Formula; Case; Functional; Remark; Surface-normal component of the infrared intensity per cell [km/mol]
amorphous SiO2 with a surface OH density of 4.1 nm⁻²; band of the antisymmetric C-H stretch of CH3 bonded to C (2 modes per cell) at the reacting site after the step O-H* + Si(nPr)(OMe)3 → O-Si(nPr)(OMe)2* + MeOH, 1.5 nm² cell; rev-vdW-DF2; "not checked against measurements; one small patch, and a learned potential made the glass; the product may have lower forms"; 15
otherwise H-covered Si(001)-2×1; "band of the Si-B stretch of BH2 bonded to Ge and Si (mixed with the skeletal bend at Ge bonded to B and two Si; motion of the slab's own bonds; one mode per cell) at the reacting site after the step BH3(g) → BH2* + H* (at the two atoms of one dimer (bare Si and bare Ge)), 2.4 nm² cell"; DFT (PBEsol); "not checked against measurements; the product may have lower forms"; 1.7